[r2SCAN+U linear response] Mn3NiLa4O12 in P-1, transition: Curie: mean-field TC from linear-response exchange parameters = 593 K, Curie-Weiss temperature from linear response = 592 K, magnon bandwidth from linear-response theory = 186 meV, Dsw (linear response) = 190 meV Å²
[r2SCAN linear response] AlIr4Fe2Mg in P4/mmm, transition: Curie: mean-field TC from linear-response exchange parameters = 1011 K, Curie-Weiss temperature from linear response = 1011 K, magnon bandwidth from linear-response theory = 142 meV, Dsw (linear response) = 526 meV Å²
[r2SCAN linear response] TiVOsAl in F-43m, transition: Curie: mean-field TC from linear-response exchange parameters = 632 K, Curie-Weiss temperature from linear response = 632 K, magnon bandwidth from linear-response theory = 172 meV
[r2SCAN+U linear response] CoO in C2/m, transition: Curie: mean-field TC from linear-response exchange parameters = 326 K, magnon bandwidth from linear-response theory = 77 meV
[r2SCAN linear response] half-Heusler NiVSb, transition: Curie: mean-field TC from linear-response exchange parameters = 875 K, Curie-Weiss temperature from linear response = 875 K, magnon bandwidth from linear-response theory = 306 meV, Dsw (linear response) = 702 meV Å²
[r2SCAN linear response] CoMg in Fd-3m, transition: Curie: mean-field TC from linear-response exchange parameters = 1560 K, Curie-Weiss temperature from linear response = 1560 K, magnon bandwidth from linear-response theory = 905 meV
[r2SCAN linear response] Ni8Fe4Th in I4/mmm, transition: Curie: mean-field TC from linear-response exchange parameters = 1883 K, Curie-Weiss temperature from linear response = 1883 K, magnon bandwidth from linear-response theory = 385 meV, Dsw (linear response) = 588 meV Å²
[r2SCAN linear response] IrCoMnSi in F-43m, transition: Curie: mean-field TC from linear-response exchange parameters = 1470 K, Curie-Weiss temperature from linear response = 1160 K, magnon bandwidth from linear-response theory = 627 meV, Dsw (linear response) = 687 meV Å²